DFT results

- Sn in Si(001) under F at Δμ = −0.19 eV: VASP (PBE) clearing potential -0.626 eV, mean surface stress 0.238 N/m, distance to a phase boundary 0.11 eV, segregation energy -0.0948 eV
- cadmium-doped GaSb containing 40 mol% AlSb, with a dopant concentration of 10^17 cm⁻³, grown at 600 °C and anion share 0.4: VASP (PBEsol) log10 of the holes per cm³ 17.61, acceptor level 0.0206 eV, log10 of the compensating charge per cm³ 13.92, supersaturation -0.762 eV
- AgAl5Se8 [F-43m], (110) surface: the study of adsorption in HSE06 (starting from r²SCAN+rVV10's structures) adsorption energy of CO by HSE06 -0.63 eV
- C$_2$Ho$_3$Ni$_3$ [Imm2, No. 44]: DFT (r2SCAN) (remark: 4f moments left out) net moment 0.00 μB/atom